TiNi2S4 [Cm, monoclinic] was studied in DFT-r2SCAN, where its heat of formation equals -0.9 eV atom⁻¹.

Within DFT-r2SCAN, Y2BC2H [Pnma] is found to have a magnetization M of 0.0 μB/atom.

Li2Fe3Si3 [P4/nmm] was studied in DFT-r2SCAN (remark: the magnetic order is undecided), where its magnetization M equals 0.0 μB/atom.

Within r2SCAN+U, AlFeCu2O5 [P-1, triclinic] is found to have a largest atomic magnetic moment of 3.87 Bohr magnetons, a magnetic polarization J of 0.00 T and an energy advantage of parallel spin alignment over the best alternative arrangement of -110 meV per magnetic atom.

Y2Ca3Sb4 [P4_12_12, tetragonal] was studied in PET-MAD, harmonic, on a structure that the potential relaxed and DFT didn't, where its frequency of the softest zone-centre optic mode with a machine-learning interatomic potential (negative when imaginary) equals 29 cm⁻¹, its ML-potential frequency of the top Gamma-point phonon excluding the LO shift equals 220 cm⁻¹, its MLIP-predicted frequency of the softest cell-doubling mode (negative for an unstable mode) equals 24 cm⁻¹, its imaginary soft-mode frequency from an ML potential (most negative value, 0 if none) equals 0 cm⁻¹, its phonon ω_max (MLIP) equals 226 cm⁻¹ and its average phonon frequency from a machine-learning interatomic potential equals 123 cm⁻¹.

Within DFT-r2SCAN, the (100) surface of V3PdAu2 [Pmmn] is found to have an electron work function of 4.2 eV.

Within DFT-r2SCAN, CuGeC [P3, trigonal] is found to have a density ρ of 5.36 g/cm3, a formation energy with respect to competing phases of 75 meV atom⁻¹, a cohesive energy per atom of 5.05 eV atom⁻¹ and a DOS at EF of 0.13 per eV per atom.

MgLa2GeO6 [P2_1/c, monoclinic] was studied in DFT-r2SCAN, where its calculated E_gap equals 4.7 eV.

Within DFT-r2SCAN, NbAl3O6 [P1, triclinic] (spin-unpolarized) is found to have a density ρ of 4.53 g/cm3 and a cohesive energy per atom of 6.49 eV atom⁻¹.

Within DFT-r2SCAN, GaThSi [P6/mmm, hexagonal] is found to have a B0 of 102 GPa.

Within DFT-r2SCAN, Ir2YO6 [P-31m, trigonal] is found to have a heat of formation of -1.7 eV atom⁻¹.

Within r2SCAN+rVV10, Zn3Co2Sb4 [P2_1/c, monoclinic] is found to have a density ρ of 8.09 g/cm3, a formation energy with respect to competing phases of 85 meV atom⁻¹, a cohesive energy per atom of 2.95 eV atom⁻¹ and a DOS at EF of 0.19 per eV per atom.